{"compound": "α-CsReO4", "method": "PBEsol", "calculated smallest valence-to-conduction band gap at the same k-point [eV]": 4.162}